First-principles data

crystal & system & theory & remark & result \\
\hline
pristine TiN(100) & surface Ti atom (bonded to 5 N, and to C of the adsorbate; 0.1 Å below the adsorbate-free surface's top heavy atom) beside intact adsorbed (benzene)(1,3-cyclohexadiene)ruthenium, surface coverage 0.86 nm⁻² & r²SCAN on r²SCAN+rVV10 geometries & partly dissociated, with a bond stretched by over 18% & Bader charge of Ti (ground state) 1.82 e; Bader charge of Ti (with the core hole, counting its charge) 1.44 e \\
pristine C54 TiSi2(001) & surface Ti atom (bonded to 10 Si, and to Ru of the adsorbate; 2.1 Å below the adsorbate-free surface's top heavy atom) beside reacted RuO4 (split into O3Ru (on Si and Ti) and O (on Si and Ti)), surface coverage 0.64 nm⁻² & r²SCAN on r²SCAN+rVV10 geometries & the thin slab distorts; the surface is metastable, as it has a lower form; other products may be lower & Bader charge of Ti (ground state) 1.25 e; Bader charge of Ti (with the core hole, counting its charge) 0.84 e \\
bare anatase TiO2(101) & surface Ti atom (bonded to 5 O, and to Cl of the adsorbate; 0.7 Å below the adsorbate-free surface's top heavy atom; one of 3 alike) beside the adsorbed product of the step MoO2Cl* → MoO2* + Cl* (earlier: MoO2Cl2 dissociates at its bond to Cl), coverage 0.86 per nm² & r²SCAN on r²SCAN+rVV10 geometries & the product may have lower forms & Bader charge of Ti (ground state) 2.30 e; Bader charge of Ti (with the core hole, counting its charge) 2.07 e; range of the initial-state Ti 2p3/2 shifts over the like atoms (highest less lowest) 0.08 eV \\